| Crystal | Symmetry | Method | Remark | Result |
|---|---|---|---|---|
| Ta8SeS3 | I4mm | mBEEF | - | density of electronic states g(E) within roughly 0.4 eV on either side of the Fermi level 0.501 states/eV per atom |
| ordered Ta₂.₅Nb₀.₅Cd₂ | Cmmm | MS-PBEl | doubtful: it includes the strain energy of another functional's geometry | ΔH_mix relative to Ta₃Cd₂ (I4/mmm) and Nb₃Cd₂ (I4/mmm) 1.095 meV atom⁻¹ |